Simulation summary

tungsten silicide in I4/mmm, substitutional Si on the W sublattice paired with a single W vacancy by PBEsol (remark: the same calculation in r2SCAN missed its lab check on diffusion in compounds; may not be converged with the cell's size) => effective formation energy (stoichiometric crystal at 300 °C) 5.45 eV
Si_ad on Pd-terminated Pd2Si(11-20) (Fe2P prototype), ideal surface with the energetically preferred termination by PBEsol (remark: not checked against measurements; this ideal face wouldn't be stable in equilibrium; the crystal distorts easily, so it may depend on the cell) => effective formation energy (against the bulk, stoichiometric crystal at 300 °C) 0.56 eV
Si adatom on Ni/Si-terminated δ-Ni2Si(001), ideal surface with the energetically preferred termination by r2SCAN (remark: not checked against measurements; its lowest form is Ni vacancy plus Si adatom plus Ni adatom; this ideal face wouldn't be stable in equilibrium) => effective formation energy (against the bulk, stoichiometric crystal at 300 °C) 0.80 eV